Simulation summary

[r²SCAN+rVV10] amorphous ZnSnO3 network, reaction Zn-O + HCl → Zn-Cl + H-O of one molecule with one Zn-O bond, product configuration, at one 2.01 Å Zn–O bond chosen for a low transition state, attacked Zn bonded to 4 O, leaving O bonded to 2 Sn and 1 Zn at 98° and 132° to it (remark: a learned potential made the glass; other bonds change too; the molecule falls apart with no barrier): internuclear distance r between the attacked zinc and the leaving oxygen = 3.38 Å, interatomic distance from the attacked Zn center to the Cl of the reacting molecule = 2.33 Å, separation between the incoming molecule's Cl and the transferred H = 1.90 Å, O···H distance (leaving atom to transferred atom) = 0.99 Å
[r2SCAN] amorphous In-Zn oxide (In:Zn = 2:1), O atom (bonded to 4 In; 2.84 Å from the defect) at an O vacancy (charge +2; the missing O was bonded to 3 In; nearest metals In at 1.9 Å, In at 2.2 Å, In at 2.5 Å, In at 3.0 Å and In at 3.2 Å) (remark: such values missed their lab check; a learned potential made the glass): ¹⁷O quadrupole coupling constant (C_Q) = -3.36 MHz, asymmetry parameter of the nuclear quadrupole interaction = 0.03
[LDA] polar orthorhombic (Pca21) Hf0.5Zr0.5O2 with N on 3.12% of the anion sites and compensating vacancies on 1.56% of the O sites, (001) film at -2% biaxial strain, one quasi-random Hf16Zr16O61N2 cell, uniform polarization reversal with oxygen crossing the cation planes, through Pbcm (remark: not checked against measurements): energy barrier to polarisation reversal, ΔE_b = 141.8 meV per formula unit, relative energy of the reversed state (initial state = 0, dopants not redistributed) = 17.1 meV per formula unit, c-axis spontaneous polarization, half the polarization change on switching = 67.5 μC/cm²
[harmonic transition-state theory on r²SCAN+rVV10//rev-vdW-DF2] the reaction CHCHCCHCCH* + O* → CHCCHCCHC* + OH* on Rh(100) (remark: the same calculation in rev-vdW-DF2 missed its lab check on barriers): log10 of the forward rate coefficient in s⁻¹ per surface site at 200 °C, for unit coverages of the reactants = -0.1, log10 of the forward rate coefficient in s⁻¹ per surface site at 300 °C, for unit coverages of the reactants = 2.1, log10 of the forward rate coefficient in s⁻¹ per surface site at 400 °C, for unit coverages of the reactants = 3.6, log10 of the reverse rate constant in s⁻¹ at 300 °C, per site at unit coverages = 2.0
[r²SCAN on HSE06 geometries] hexagonal lanthanum oxide (P-3m1), substitutional cobalt on the lanthanum site, charge 0, spin 2, about Cs symmetry, nucleus: Co with 4 O at 1.83 to 1.95 Å, part of the defect and with the most spin: spin density integrated over the atom's Voronoi cell = 2.979 electrons
[DD-PBE0] O-site Cl dopant in amorphous InGaZnO (In/Ga/Zn = 2/1/2), on O site, pre-defect bond distances 2.01 Å to Zn and 2.08/2.19/2.24 Å to In (remark: a learned potential made the glass; not checked against measurements; one site in one model): Fermi level, counted upwards from the conduction band minimum, at which the ion takes two electrons and parts into a neutral O vacancy and a distant ion (charge +1) = -0.22 eV
[rev-vdW-DF2] bare Al(111), ordered monolayer of the phosphonic acid C18H39O3P (R-PO(OH)2 → RPO3* + H2, R = octadecyl), 4.15 molecules per nm², 2 per cell (remark: this kind of calculation missed its lab check; such changes were mostly too negative; a thicker slab binds a little more weakly): overlayer-induced change in work function ΔW = -1.11 eV
[HSE06-D3(BJ)//r²SCAN+rVV10] α-AlF3(01-12) at its sixfold-coordinated site, ligand transfer F* + SiHCl(CH3)2 → Cl* + SiHF(CH3)2, which hands Cl to a top Al atom (originally bonded to 6 F), 1.92 nm² supercell (remark: not checked against measurements): energy of the deepest well located, relative to the separated reactants = -1.62 eV, reaction energy from the strongest-bound state located to the separated products = 1.57 eV
[HISS] alpha-Al2O3 (R-3c), C on Al's site, net spin 2 μB at charge +3 and 1 μB at charge +2 (remark: such values missed their lab check): ΔE_rel at q = +3, initial geometry q = +2 = 1.51 eV, Huang-Rhys parameter for charge state +3, from the relaxed geometry of charge state +2 = 22, effective vibrational quantum ħΩ at charge +3 along the generalized coordinate Q between charge states +3 and +2 = 59 meV, ΔE_rel at q = +2, initial geometry q = +3 = 1.63 eV, Huang-Rhys parameter for charge state +2, from the relaxed geometry of charge state +3 = 23, effective vibrational quantum ħΩ at charge +2 along the generalized coordinate Q between charge states +3 and +2 = 64 meV
[r2SCAN] interstitial oxygen close to the interface of SiO2 with the (11-20) face of 4H-SiC, 7.4 Å from interface 2 inside 4H-SiC, 1 C + 2 Si bonds in charge state +2, 4 Si bonds in charge state -2 (remark: one site in one model; the same calculation in HSE06 missed its lab check): U_eff (q = 0) = 3.05 eV
[G0W0@ωB97X-D3(BJ)//ωB97X-D3(BJ)] gaseous TaCl3(NMe2), name: trichloro(dimethylamido)tantalum (remark: not checked against measurements): BE of occupied level 7 (levels counted from the highest, degeneracies grouped) = 12.4 eV, BE of occupied level 8 (levels counted from the highest, degeneracies grouped) = 12.7 eV, BE of occupied level 9 (levels counted from the highest, degeneracies grouped) = 12.9 eV, BE of occupied level 10 (levels counted from the highest, degeneracies grouped) = 13.0 eV, BE of occupied level 11 (levels counted from the highest, degeneracies grouped) = 13.1 eV, BE of occupied level 12 (levels counted from the highest, degeneracies grouped) = 13.6 eV
[r²SCAN + T-matrix] wurtzite GaN (P63mc), K on Ga's site, charge -2 (remark: not checked against measurements; the defect's scattering is probably a little low; a charged defect's resonance can depend on the cell's size): lowest phonon scattering resonance frequency (sharp or broad) from phase-shift analysis = 2.7 THz
[r2SCAN] additional F atom in a-Ti42C17N41, in one cell, at the highest saddle of the easiest endless path, with nearby atoms Ti 1.97, Ti 2.23, N 2.37 Å away (remark: a learned potential made the glass; no mode is imaginary here, as the unstable one also moves the host): F vibrational frequency (frozen host, lowest of three modes) = 152 cm-1, second-highest of the three vibrational frequencies of F in the frozen host = 311 cm-1, highest of the three F vibrational frequencies with host atoms fixed = 450 cm-1
[CCSD(T)//ωB97X-D3(BJ)] gas-phase conversion of BF(CH3)2 to BF2CH3 via protonolysis by HF with release of CH4 (remark: the same calculation in ωB97M-V missed its lab check on activation energies): 298 K activation enthalpy for the singlet channel measured from the separated-reactant asymptote = 97.6 kJ mol⁻¹
[HSE06] zinc-blende GaAs (F-43m), B on Ga's site next to a vacancy of As, net spin 0 μB at charge +1 and 1 μB at charge 0, in a metastable form at charge 0: ΔQ in the one-dimensional configuration coordinate diagram (+1/0) = 1.57 amu^½ Å, maximum atomic displacement between charge states +1 and 0 = 0.18 Å
[r²SCAN+rVV10] diamond(111), with one H on each top C atom, after adsorbing 1.1 HCl per nm², 0.88 nm² cell (remark: a rebuilt layer, which a real surface needn't reach): ⟨q_Bader⟩ before modification, surface C sites taking up 1 added Cl = 0.02 e, Q_Bader (mean, after modification) of surface C bonded to 1 added Cl = 0.08 e, mean C–C back-bond length before modification, for back bonds that stay intact, surface C bonded to 1 of the added Cl = 1.532 Å, d_bb(C–C), mean over intact back bonds, after modification, surface C bonded to 1 added Cl = 1.527 Å
[optB88-vdW//rev-vdW-DF2] reaction HI* → H* + I* on Ru(0001) precovered with 1.3 dmbd per nm², 1.59 nm² cell, dmbd: 2,3-dimethylbutadiene (remark: not checked against measurements): ΔE_rxn (species adsorbed separately) = -2.13 eV
[HSE06 ΔSCF] SiO2 on silicon(001) strained 1.5% in biaxial tension, Si atom (bonded to 3 Si at 2.36 to 2.49 Å; 2.1 Å from the defect's centre; 8.6 Å into the Si from the interface) at a Si vacancy (charge 0; 7.6 Å into the Si from the interface) in a stack (remark: atoms' shifts narrowly missed their lab check; one small model of the interface; the frozen core made Si's shifts 12% too large in test molecules): XPS binding-energy shift of Si 2p from the same atom's defect-free value = 0.05 eV
[HSE06 on r²SCAN geometries] amorphous In-Ga-Zn oxide (In:Ga:Zn = 1:1:2), Zn atom (bonded to 4 O; 3.18 Å from the defect) at an O vacancy (charge +2; the missing O was bonded to 2 In and 2 Zn; nearest metals Zn at 2.3 Å, In at 2.3 Å, In at 2.4 Å, Zn at 2.9 Å and Zn at 3.2 Å) (remark: such values missed their lab check; a learned potential made the glass; includes a lasting rearrangement of the glass): ⁶⁷Zn quadrupolar coupling constant C_Q = 26.1 MHz
[r2SCAN] H_i defect in amorphous In-Sn oxide, cation ratio In:Sn = 9:1, Fermi level at the conduction band edge, relative to ½H2 (remark: a learned potential made the glass; not checked against measurements): site-to-site variation (standard deviation) of ΔH_f for the defect with charge +1 = 0.16 eV, SD over sites of the formation energy E_f in the -1 charge state (non-hydride configurations excluded at -1) = 0.27 eV
[PBEsol ΔSCF on r²SCAN+rVV10 geometries] hydroxylated monoclinic ZrO2(-111), with 4.5 bridging OH per nm², Cl atom (bonded to B; accepting an H bond from O) of intact adsorbed BCl3, coverage 0.75 per nm² (remark: its lab check passed, but had no case like this; a bond of the surface opens): Cl 2p3/2 binding energy (referenced to the vacuum level of the adsorbate-free surface, calibrated to one measured line) = 204.35 eV
[r²SCAN on HSE06 geometries] 4H-silicon carbide (P63mc), substitutional palladium on the silicon site, 4H polytype, charge -1, spin 3/2, on the hexagonal site of Si, about C3v symmetry, nucleus: C with 3 Si at 1.83 to 1.84 Å and 1 Pd at 2.09 Å, 2.09 Å from the atom with the most spin: spin density integrated over the atom's Voronoi cell = 0.294 electrons
[LAK ΔSCF on r²SCAN geometries] amorphous In-Ga-Zn oxide (In:Ga:Zn = 3:2:1), O atom (of a hydroxyl; neighbours Zn at 2.03 Å (which has 4 O), In at 2.23 Å (5 O), In at 2.24 Å (6 O); H at 0.969 Å; 0.97 Å from the defect) at interstitial H (charge +1; as a hydroxyl; nearest metals Zn at 2.3 Å, In at 2.4 Å, In at 2.6 Å, In at 2.7 Å and In at 3.5 Å) (remark: a learned potential made the glass; without the cell's charged background, about 0.2 eV higher per unit of positive charge): O 1s chemical shift in binding energy, referenced to the average of all O sites in the defect-free film = 1.69 eV
[RPBE-D3//r²SCAN+rVV10] Sn(NMe2)4 adsorbed on bare Cu2O(111), intact molecule, surface coverage 0.81 nm^-2 (remark: not checked against measurements): energy of adsorption, negative when adsorption is favorable = -3.84 eV